DFT results

crystal, space group, system, method, result
BiPbO, P2₁/m, -, hybrid DFT (HSE06), calculated energy band gap 0.73 eV
PbTlOF, Pmc2₁, -, DFT (r2SCAN), optical dielectric constant calculated with r2SCAN 5.36
Mg4Hg3P2, P-3m1, -, DFT (PBEsol), net magnetic moment μ 0.00 μB/atom
PbAl2O4, Ama2, temperature: 300, DFT (r2SCAN), proportion of heat-carrying phonon scattering due to four-phonon interactions in an r2SCAN BTE calculation at room temperature 22 %; thermal-conductivity-weighted median phonon mean free path at room temperature from r2SCAN BTE calculations 2.6 nm